Calculated properties

H-passivated Si(100)-2×1 surface made up of H–Si–Si–H dimers, band of the skeletal bend at CH bonded to two C and Hf (mixed with the antisymmetric Hf-C stretch of CH bonded to two C and Hf; skeletal bend at C bonded to three C and Hf; the 3rd highest in wavenumber of 3 such; one mode per cell) at the reacting site after the step Si-H* + Hf(MeCp)2Me(OMe) → Si-Hf(MeCp)2(OMe)* + CH4, 1.2 nm² surface cell | GGA-PBEsol (remark: not checked against measurements; the product may have lower forms) | IIR per cell (E ⊥ surface): 0.1 km/mol
gas-phase abstraction Ru(acac)3 + CH3 → Ru(CH3C(O)CHC(CH2)O)(acac)2 + CH4, acac: acetylacetonate | PBE0-D3(BJ)//ωB97X-D3(BJ) (remark: the same calculation in ωB97M-V missed its lab check on transition metals' reaction enthalpies) | reaction enthalpy ΔHr (298 K): -54.6 kJ/mol